Calculated properties

According to DD-PBE0 on HSE06 geometries, a Cr atom occupying a Si lattice site (Cr_Si) in α-quartz silica in P3221, #154 (charge +1, spin 1/2, about C2 symmetry, nucleus: Cr with 4 O at 1.67 to 1.68 Å, part of the defect and with the most spin) (remark: transition-metal guests' couplings missed their lab check; the orbital term is left out, and may be large) has an axial part (A∥ − A_iso)/2 of the ⁵³Cr hyperfine tensor of -24.6 MHz.
According to r2SCAN on HSE06 geometries, a Cr atom occupying an In lattice site (Cr_In) in bixbyite indium oxide (charge +1, spin 1, on the In site with 6 O at a mean 2.19 Å, about C2 symmetry, nucleus: Cr with 6 O at 1.90 to 2.12 Å, part of the defect and with the most spin) (remark: transition-metal guests' couplings missed their lab check; the orbital term is left out, and may be large; in a test radical the isotropic part was over 25% off the all-electron value) has an axial part (A∥ − A_iso)/2 of the ⁵³Cr hyperfine tensor of -6.31 MHz.
According to r2SCAN on HSE06 geometries, a Cr atom occupying a Hf lattice site (Cr_Hf) in baddeleyite-type hafnium oxide (charge +1, spin 1/2, about C1 symmetry, nucleus: Cr with 6 O at 1.64 to 2.22 Å, part of the defect and with the most spin) (remark: transition-metal guests' couplings missed their lab check; the orbital term is left out, and may be large; in a test radical the isotropic part was over 25% off the all-electron value) has an axial part (A∥ − A_iso)/2 of the ⁵³Cr hyperfine tensor of 25.1 MHz.